DFT results

[r²SCAN+rVV10] free-standing (111) slab of polar orthorhombic (Pca21) HfO2 with 5 cation layers, bulk P along [001], H2O surface density of 6 per 45 Å² on each of the two faces (remark: not checked against measurements; some molecules are loosely bound and turn easily; sensitive to the arrangement of H; the k-mesh can miss a band edge): electron affinity from the bulk CBM at the positive polar surface = -0.06 eV, EA (bulk band edge, negative polar face) = 2.98 eV
[one-shot HSE06 on r²SCAN+rVV10 orbitals and geometries] T-phase (P42/nmc) Hf0.5Zr0.5O2 (110) film with 6 layers of metal ions and vacuum on both sides, 3.6 × 3.6 × 5.2 Å cell setting, Hf/Zr ordered in alternate layers, 1 O removed per 26 Å² of each surface and 2 F added per atom removed (remark: not checked against measurements; it may have no barrier to the lower form; only metastable; the k-mesh can miss a band edge): EA (bulk band edge, higher-vacuum-level surface) = 3.29 eV, E_vac − E_CBM(bulk) at the face with the lower vacuum level = 3.23 eV
[r²SCAN+rVV10] a free-standing (101) film of 5 cation layers cut from tetragonal (P42/nmc) ZrO2, indexed on a 3.6 × 3.6 × 5.2 Å cell, with 3 NH3 taken up on each face per 45 Å² cell (remark: not checked against measurements; it may have no barrier to the lower form; sensitive to the arrangement of H; only metastable; the k-mesh can miss a band edge): electron affinity from the bulk CBM, averaged over both surfaces = 0.96 eV
[HSE06 on r²SCAN+rVV10 geometries] free-standing (0001) film of 4 cation layers cut from hexagonal (P-3m1) La2O3, indexed using lattice parameters 3.9, 3.9 and 6.1 Å, applied biaxial strain of +2%, nothing adsorbed (remark: not checked against measurements; the k-mesh can miss a band edge): electron affinity from the bulk CBM, averaged over both surfaces = 0.64 eV
[one-shot HSE06 on r²SCAN+rVV10 orbitals and geometries] free-standing β-Ga2O3 (001) slab (C2/m phase) with 6 cation layers, indexed with a = 12.2 Å, b = 3.0 Å, c = 5.8 Å, (2×1) slab, each surface with 4 adsorbed HF per 37 Å² (remark: not checked against measurements; some molecules are loosely bound and turn easily; sensitive to the arrangement of H; the k-mesh can miss a band edge): electron affinity from the bulk CBM, averaged over both surfaces = 6.20 eV
[r²SCAN+rVV10] (010) slab in vacuum with 7 cation layers cleaved from bulk θ-Al2O3 (space group C2/m), Miller indices referred to a 11.8 × 2.9 × 5.6 Å cell, clean surface (remark: not checked against measurements; it may have no barrier to the lower form; only metastable; the k-mesh can miss a band edge): electron affinity from the bulk CBM, averaged over both surfaces = 2.65 eV
[r²SCAN+rVV10] unsupported (101) slab of rutile SnO2 (space group P42/mnm) containing 10 cation layers, nothing adsorbed on either face (remark: not checked against measurements; the k-mesh can miss a band edge): electron affinity from the bulk CBM, averaged over both surfaces = 6.02 eV
[r²SCAN+rVV10] free-standing wurtzite (P6_3mc) AlN(11-20) slab with 12 cation layers, nothing adsorbed on either face (remark: not checked against measurements; the k-mesh can miss a band edge): electron affinity from the bulk CBM, averaged over both surfaces = 1.31 eV
[r²SCAN+rVV10] free-standing GeO2(100) (α-PbO2-type parent phase, Pbcn, No. 60, thickness of 4 cation layers), Miller indices referred to a 4.3 × 5.3 × 4.8 Å cell, clean surface (remark: not checked against measurements; the k-mesh can miss a band edge): electron affinity from the bulk CBM, averaged over both surfaces = 6.46 eV
[HSE06 on r²SCAN+rVV10 geometries] a free-standing (10-10) film of 4 cation layers cut from wurtzite (P63mc) ZnO, bare (remark: not checked against measurements; the k-mesh can miss a band edge): electron affinity from the bulk CBM, averaged over both surfaces = 4.59 eV